Computed values

ordered In₀.₅Ga₀.₅As₀.₅Sb₀.₅ (11-20) surface (R3m, no. 160), 4.4 Å film
functional: RPBE
computed minimum direct energy gap: 1.498 eV

Ti2CN (P4/mmm), neutral Ti vacancy (next to 4 C and 2 N), under +1% of biaxial strain in the (001) plane, 32-atom cell, from the pure elements
functional: DFT (LDA)
remark: doubtful: it includes the strain energy of another functional's geometry
defect formation energy: 7.28 eV